Within DFT (r2SCAN), O at the Σ11 (113)[1-10] symmetric tilt grain boundary in fcc Ag (most stable site, one solute atom per 0.70 nm²) is found to have a shortest O–Ag interatomic distance involving the solute of 2.32 angstrom, a QTAIM charge of the O solute of -1.04 e and a Voronoi cell volume of the O solute of 11.9 Å^3.

Within HISS, an O vacancy with added H and Cl near the interface of Si4O5N2 on Si(001) (0.3 Å into the a-Si4O5N2 from interface 1) (remark: one site in one model; shallow levels aren't counted; its depth differs with its charge) is found to have a defect charge stable across the Si bandgap of 0.00 e.

Within r2SCAN+rVV10//rev-vdW-DF2, the decomposition of SiH3Cl* to SiH3* + Cl* over silicon-terminated tetragonal WSi2(112) with preadsorbed oxygen (12.9 atoms/nm²) (supercell area of 1.24 nm²) (remark: the same calculation in rev-vdW-DF2 missed its lab check on clean surfaces' barriers; the surface itself rearranges; may include a further rebuilding of the surface; it binds differently on the clean surface) is found to have a change in transition-state energy from the clean surface, with both energies relative to the gas of 1.15 eV.

Random substitution of aluminum by zirconium in Al (aluminium) (space group #225) (defect-to-lattice-site ratio 2.9:100) was studied in r2SCAN on PBEsol geometries, where its rough proportion of the projected density of states (PDOS) at the Fermi energy due to aluminum equals 82 % and its rough proportion of the projected density of states (PDOS) at the Fermi energy due to zirconium equals 18 %.

Within r2SCAN with semicore states, an O atom (bonded to 3 Ga at 1.85 to 1.93 Å) (the higher in coupling of 2 such) in non-crystalline In-Ga oxide of metal composition In:Ga = 1:5 (quenched sample no. 8, free of defects) (remark: such values missed their lab check; a learned potential made the glass) is found to have a C_Q(¹⁷O) of 6.00 MHz.

Within DD-RSH-CAM, the Ta_Ga defect in luzonite Ga3AlAs4 (atomically ordered alloy) is found to have a ZPL of the conduction-band-to-defect transition (initial charge state +1) of 1.17 eV, a lattice relaxation energy for electron capture by the +1 charge state of 0.11 eV, a mean energy of the phonons coupled to electron capture by a center of charge +1 of 30 meV, a lower bound to the Huang-Rhys S factor for electron capture at a centre in charge state +1 of 3.6, a classical electron capture barrier for charge state +1 of 2.57 eV and a peak photon energy emitted if electron capture by the +1 charge state is radiative of 1.06 eV.

The reaction Zr* + 4 F* + 3 Hdmae(g) → ZrF(dmae)3(g) + 3 HF(g) (dmae = 2-dimethylaminoethoxide) at the added Zr atom (originally bonded to 6 F) on β-ZrF4(100) with one ZrF4 adunit (1.54 nm² supercell) was studied in r2SCAN+rVV10 (remark: this method missed its lab check on which materials etch), where its ΔE_overall per atom removed equals 2.08 eV.

Within DFT (r2SCAN), diffusion of interstitial B in CoSi (cobalt monosilicide) (space group #198) (B adjacent to 3 Co and 1 Si at the highest saddle of the three-dimensional diffusion path, with host Si shifted out of lattice positions) is found to have a Bader charge on B of -0.78 e and a B Bader volume of 8.3 Å^3.

Vacancy-assisted Ta migration in NbC (niobium(IV) carbide) (space group #225) (Nb-site substitutional–vacancy pair, vacancy also on the Nb site) was studied in RPBE on r2SCAN geometries (remark: not checked against measurements; the ideal crystal is unstable in this method; activation energies built on it missed their lab check), where its barrier to long-range 3D migration equals 5.06 eV and its highest saddle-point energy for solute jumps, relative to the most stable solute–vacancy pair equals 5.06 eV.

Within r2SCAN-D4/SMD//B3LYP-D4, the aqueous oxidation of the Ge-Si bond of Ge(OH)2-Si on an edge of a ten-atom cage cut from silicon and capped with H, as on a (100) face, with Si elsewhere (a cluster model of SiGe) by peracetic acid (3 additional explicit water molecules, 1 M etchant, stepwise oxidation, alternative to the lowest pathway found) (remark: this method missed its lab check; ωB97M-V's barriers for Ge and SiGe are far above those from measured etch rates) is found to have a ΔG‡ at 25 °C (maximum rise in G from the reactants or any prior minimum) of 53.7 kJ/mol.

Within LAK on r2SCAN geometries, a Ga atom (bonded to 4 O; 3.75 Å from the defect) at an O vacancy holding one H (charge -1; as H on metal; the missing O was bonded to 2 Ga and 1 Zn; nearest metals Ga at 1.6 Å, Zn at 1.7 Å, Ga at 1.9 Å, Ga at 2.9 Å and Zn at 3.4 Å) in amorphous 1:3:2 indium-gallium-zinc oxide (remark: such values missed their lab check; a learned potential made the glass; it may ionize in a larger cell; metals trap two of the electrons, and in HSE06 such forms are almost never as stable as charge +1) is found to have a C_Q (e²qQ/h) of ⁷¹Ga of 20.6 MHz.

Within PBEsol on HSE06 geometries, As on N's site next to As on N's site in wurtzite GaN (space group P63mc) (charge +1, spin 1/2, about Cs symmetry, nucleus: Ga with 4 N at 1.95 to 1.96 Å, 3.31 Å from the atom with the most spin, mean of 2 alike) (remark: the isotropic part lacks core polarization) is found to have an A_iso(⁶⁹Ga) of -5.32 MHz and a ⁶⁹Ga anisotropic hyperfine parameter b (A∥ = a + 2b) of 1.00 MHz.

Within HSE06 on r2SCAN+rVV10 geometries, Er-substituted m-phase Hf0.5Zr0.5O2 (P21/c) with an Er cation fraction of 6.25% and a compensating O-vacancy fraction of 1.56% (epitaxially strained to the (111) plane of the polar phase at 0% biaxial strain, in its own lowest-energy orientation, single Hf15Zr15Er2O63 SQS) (remark: not checked against measurements; the monoclinic phase is strongly distorted) is found to have a relative energy with respect to the ferroelectric Pca2_1 film of 15.2 meV per formula unit.

Within ωB97M-V/SMD//B3LYP-D4, the cleavage of the Si–N bond in the silicon nitride model cluster Si(NHSiH3)(OH)2-NHSiH3 by aqueous OH⁻ in the presence of N(CH3)4⁺ (3 additional explicit water molecules, 1 M preassociated etchant, associative pathway) (remark: this method missed its lab check; the change with temperature is unreliable; ωB97M-V's Si-N barriers are far below those from measured etch rates) is found to have a ΔG‡ at 80 °C (maximum rise in G from the reactants or any prior minimum) of 60.9 kJ/mol and a log10 of the pseudo-first-order Eyring rate constant per bond in s⁻¹ at 80 °C and 1 mol/L preassociated etchant of 3.9.

an extra Sn atom in amorphous Ta40W35Si25 (relaxed from the largest voids, mean over sites) was studied in DFT (r2SCAN) (remark: this method missed its lab check; a learned potential made the glass; an estimate, as the glass settled further at some sites; single hops understate the barrier to diffusion), where its solution energy at the easiest hop's saddle against bulk Sn equals 3.74 eV.

gaseous CHF3 (name: trifluoromethane) was studied in G0W0@ωB97X-D3(BJ)//ωB97X-D3(BJ), where its EB of occupied level 1 (numbered from the HOMO, degenerate levels grouped) equals 15.0 eV, its EB of occupied level 2 (numbered from the HOMO, degenerate levels grouped) equals 15.6 eV, its EB of occupied level 3 (numbered from the HOMO, degenerate levels grouped) equals 16.2 eV and its EB of occupied level 4 (numbered from the HOMO, degenerate levels grouped) equals 17.3 eV.